Computed values

At the RPBE//r2SCAN+rVV10 level, an inhibitor layer of 1,2-ethanedithiol (bound by ethanedithiol → C2H5S2* + ½ H2) on clean (100)-oriented TiN surface (1.78 nm² cell) (remark: r2SCAN+rVV10 missed its lab check on layers' densities and losses) shows an incremental reaction energy per molecule from 0 to 0.6 molecules per nm² of -0.74 eV, an incremental reaction energy per molecule from 0.6 to 1.1 molecules per nm² of -0.80 eV, an incremental reaction energy per molecule from 1.1 to 1.7 molecules per nm² of -0.64 eV, an incremental reaction energy per molecule from 1.7 to 2.2 molecules per nm² of -0.59 eV, an incremental reaction energy per molecule from 2.2 to 2.8 molecules per nm² of -0.20 eV and an incremental reaction energy per molecule from 2.8 to 3.4 molecules per nm² of 0.20 eV.

According to optB88-vdW//rev-vdW-DF2, SiBr2Cl on the Sc/Si-terminated ScSi(010) surface (c < a < b setting) (remark: the same calculation in rev-vdW-DF2 missed its lab check; the program warned about an electronic state; some starts fell apart, so it may be short-lived) has a formation energy ΔE_f with respect to gaseous HCl, SiH4, HBr and H2 of -5.11 eV.

According to hybrid DFT (HSE06), F_O-F_O in alpha-quartz silica (charge +1, spin 1/2, about C1 symmetry) (remark: this charge is never the stable one) has an integrated spin density summed over all F sites of 0.11 electrons, an integrated spin density summed over all O sites of 0.26 electrons and an integrated spin density summed over all Si sites of 0.63 electrons.

According to RPBE//rev-vdW-DF2, the reaction step from RuF5* and Si(CH3)3* to RuF4* and SiF(CH3)3* on the Ru(0001) facet (remark: a lower minimum lies just before the saddle; further bonds break past the saddle) has a barrier height from the separately adsorbed reactants of 0.68 eV.

According to rev-vdW-DF2//r2SCAN+rVV10, the reaction S(surface) + O2(g) → 2 O(surface) + 1/2 S2(g) on MoS2 monolayer after replacement of 2.9 S/nm² with 2 O per S (1.40 nm² cell) (remark: not checked against measurements; a rebuilt layer, which a real surface needn't reach; this coverage is unstable against its neighbours, or a lower structure was missed) has a mean energy change of the reaction on going from zero to this coverage of -1.10 eV.

At the PBE0-D3(BJ) level, the gas-phase reaction WOF4(NH3) → WOF4 + NH3 (remark: this method missed its lab check) shows a BDE_298 of 100.3 kJ/mol and an entropy of reaction, ΔS_rxn (T = 298 K, P = 1 bar) of 143 J/(mol K).

At the rev-vdW-DF2 level, the CH3CH2CHC adsorbate on Co(0001) (remark: this method missed its lab check) shows a formation energy w.r.t. CH4(g) + H2(g) of 2.96 eV.

At the LAK on r2SCAN geometries level, an O atom (bonded to 3 In; to 3 In and 1 Zn without the defect; 3.46 Å from the defect) at interstitial H (charge -1; as H on metal; nearest metals In at 1.8 Å, In at 2.5 Å, In at 2.9 Å, Zn at 3.3 Å and Zn at 3.5 Å) in amorphous In-Ga-Zn oxide (In:Ga:Zn = 4:1:1) (remark: such values missed their lab check; a learned potential made the glass; usually not the lowest form at this charge; includes a lasting rearrangement of the glass) shows a ¹⁷O C_Q of 4.33 MHz.

According to one-shot HSE06 on r2SCAN+rVV10 orbitals and geometries, a vacuum-separated Hf0.5Zr0.5O2 (100) slab containing 2 cation layers and constructed from the monoclinic structure (space group P21/c) (Hf and Zr in alternate planes, bare) (remark: this method missed its lab check; the k-mesh can miss a band edge) has a depth of the bulk valence band maximum below the average of the two surface vacuum levels of 8.31 eV.

At the HSE06 on r2SCAN geometries level, a Ga atom (bonded to 4 O at 1.79 to 1.86 Å) (the lower in coupling of 2 such) in amorphous indium gallium zinc oxide with an atomic ratio of In:Ga:Zn = 1:3:2 (defect-free, quenched sample 1) (remark: such values missed their lab check; a learned potential made the glass) shows a ⁷¹Ga quadrupolar coupling constant C_Q of -18.7 MHz.

According to DFT (r2SCAN), substitutional Mg on the Ta site in amorphous Ta50N32O18 (mean over sites) (remark: not checked against measurements; a learned potential made the glass) has a substitutional energy with respect to bulk magnesium and bulk tantalum of 0.14 eV.

At the ωB97X-D3(BJ) level, gaseous InEt2 (name: diethylindium) shows a zero-point vibrational energy of 3.490 eV.

At the TASK level, a missing germanium atom near the interface of pseudomorphic Si0.75Ge0.25 on Si(001) (0.7 Å into the Si0.75Ge0.25 from interface 1, at a site bonded to 4 Si) (remark: one site in one model; the defect moves or rebonds away from this site; a nearby site is lower; a lower state of another sort isn't counted; the same calculation in HSE06 missed its lab check) shows a defect transition level (0/-1) above E_V of Si0.75Ge0.25 of 0.05 eV.

According to ωB97M(2)//PBE0-D3(BJ), the gas-phase reaction SiCl3F → SiCl2F + Cl has a heat of reaction, ΔH, at 298 K of 470.2 kJ/mol.

At the PBEsol on HSE06 geometries level, Al_Ga-V_Ga in IGZO (P2/m, No. 10) (Ga and Zn ordered in rows, charge -2, spin 1/2, about Cs symmetry, nucleus: Ga with 4 O at 1.80 to 1.94 Å, 4.09 Å from the atom with the most spin, mean of 2 alike) (remark: the isotropic part lacks core polarization) shows an isotropic hf interaction constant a of ⁶⁹Ga of -4.88 MHz and an axial hyperfine coupling constant b of ⁶⁹Ga (with A∥ = a + 2b) of 0.14 MHz.

According to optB88-vdW//rev-vdW-DF2, dissociation of adsorbed SiH2F into SiHF* and H* on Si-terminated TaSi2(10-12) (remark: not checked against measurements; the surface itself rearranges) has a surface reaction energy ΔE, each adsorbate in its own cell of -0.28 eV.

According to CCSD(T)//ωB97X-D3(BJ), the ligand-exchange pathway from ReF6 + Si2H6 to ReHF5 + SiH3SiH2F in the gas phase (remark: not checked against measurements; strong spin-orbit coupling is left out) has a reaction enthalpy ΔH_r (298 K) of -43.5 kJ/mol.

According to PBEsol on HSE06 geometries, the mean line of the regular Ge atoms inside the Ge in a stack of nitrided GeO2 on Ge(001) (remark: one small model of the interface) has an RMS deviation of per-atom initial-state Ge 2p shifts from their mean of 0.05 eV.

At the binary-encounter-Bethe (BEB) theory on Hartree-Fock orbitals with an ωB97M-V threshold level, gaseous Mo(CO)3(PMe3) (name: tricarbonyl(trimethylphosphine)molybdenum) (remark: not checked against measurements; Hartree-Fock's electronic state may differ from DFT's) shows a peak electron-impact total ionization cross section (TICS) of 25.7 Å² and a peak position of the electron-impact ionization cross section of 78 eV.

According to transition-state theory with Eckart tunneling on ωB97M-V//ωB97X-D3(BJ), the gas-phase protolysis Rh(acac)(cod) + HI → Rh(cod)I + Hacac (Hacac: acetylacetone (enol), acac: acetylacetonate, cod: 1,5-cyclooctadiene) (remark: this method missed its lab check on rates) has a common logarithm of the high-pressure limiting rate coefficient in cm³ molecule⁻¹ s⁻¹ at 100 °C of -15.2, a common logarithm of the high-pressure limiting rate coefficient in cm³ molecule⁻¹ s⁻¹ at 200 °C of -15.0, a common logarithm of the high-pressure limiting rate coefficient in cm³ molecule⁻¹ s⁻¹ at 300 °C of -14.8 and a common logarithm of the high-pressure limiting rate coefficient in cm³ molecule⁻¹ s⁻¹ at 400 °C of -14.7.

According to LAK on r2SCAN geometries, an O atom (bonded to 1 Ga and 2 Zn; to 3 Zn without the defect; 3.25 Å from the defect) at interstitial H (charge -1; as a hydroxyl; nearest metals Zn at 2.3 Å, Zn at 2.4 Å, Zn at 2.8 Å, Zn at 2.8 Å and In at 2.8 Å) in amorphous indium gallium zinc oxide with an atomic ratio of In:Ga:Zn = 5:1:6 (remark: such values missed their lab check; a learned potential made the glass; it may ionize in a larger cell; metals trap two of the electrons, and in HSE06 such forms are almost never as stable as charge +1; includes a lasting rearrangement of the glass) has a ¹⁷O C_Q of 3.76 MHz.

At the HSE06 ΔSCF level, an N atom (bonded to 4 Ga at 1.94 to 1.97 Å; 5.9 Å into the GaN from the interface at the N face (000-1) of GaN) in a stack of Si3N4/GaN system (polar GaN orientations) (remark: atoms' shifts narrowly missed their lab check; one small model of the interface) shows a N 1s core-level shift with respect to the mean binding energy in the GaN interior of 0.01 eV.

According to rev-vdW-DF2//r2SCAN+rVV10, the etch step HF(g) → F (on 3 Y) + H (on 1 O) (HF splitting its H-F bond, starting over Y and O) on fluorinated (111) surface of bixbyite Y2O3 bearing 3.1 bridging fluorine atoms per square nanometer (1.94 nm² cell) (remark: not checked against measurements) has an energy of reaction (infinitely separated reactants to product) of -2.19 eV.

According to LDA + Kubo-Greenwood on PBEsol geometries, randomly placed interstitial O atoms in CoSi2 (Fm-3m) (12.1 per 100 lattice sites, atoms at rest, averaged over directions) (remark: not checked against measurements) has a ρ_0 of 185 μΩ cm and a ρ_res/c (c = defect concentration) of 15 μΩ cm per % of sites.